MnCo<sub>3</sub> (space group #221)
functional: WC
remark: doubtful
average DOS within approximately ±0.4 eV of the Fermi level: 1.802 states/eV per atom

TaVCN (space group #25), 2 + 2 superlattice
functional: revTPSS
average DOS within approximately ±0.4 eV of the Fermi level: 0.573 states/eV per atom

MoRu<sub>2</sub>Co (space group #187)
functional: LDA
average DOS within approximately ±0.4 eV of the Fermi level: 1.185 states/eV per atom
spin polarization around the Fermi energy: 0.52 %
maximum spin magnetic moment on a single atom: 0.841 μ_B

ZrSnS<sub>2</sub>SeTe (space group #156), 2 + 2 superlattice
functional: PBE+D3(BJ)
average DOS within approximately ±0.4 eV of the Fermi level: 0.233 states/eV per atom

PtAg<sub>2</sub>Au<sub>2</sub> (space group #10), 1 + 1 superlattice
functional: PBEsol
average DOS within approximately ±0.4 eV of the Fermi level: 0.354 states/eV per atom

NbW (space group #123), 3 + 3 superlattice
functional: PBE
average DOS within approximately ±0.4 eV of the Fermi level: 0.666 states/eV per atom

ordered W<sub>0.5</sub>Mo<sub>0.5</sub>Ni<sub>3</sub> (space group #187)
functional: PBE
average DOS within approximately ±0.4 eV of the Fermi level: 0.952 states/eV per atom

BiRuO<sub>3</sub> (space group #161)
functional: r2SCAN
remark: doubtful: the average over energy may be far from the value at the Fermi level itself, and can even change the other way
average DOS within approximately ±0.4 eV of the Fermi level: 0.555 states/eV per atom

ordered Mo<sub>0.5</sub>W<sub>0.5</sub>Si<sub>2</sub> (space group #59), 2 + 2 superlattice
functional: PBE
average DOS within approximately ±0.4 eV of the Fermi level: 0.125 states/eV per atom

CoNiAsP (space group P3m1), 3 + 3 superlattice
functional: r2SCAN
average DOS within approximately ±0.4 eV of the Fermi level: 0.544 states/eV per atom

MnFeCo<sub>4</sub>Ni<sub>2</sub> (space group #156), 1 + 1 superlattice
functional: PBEsol
average DOS within approximately ±0.4 eV of the Fermi level: 1.224 states/eV per atom
spin polarization around the Fermi energy: -21.89 %
maximum spin magnetic moment on a single atom: 2.235 μ_B

TiWSeS (space group #156)
functional: r2SCAN
average DOS within approximately ±0.4 eV of the Fermi level: 0.671 states/eV per atom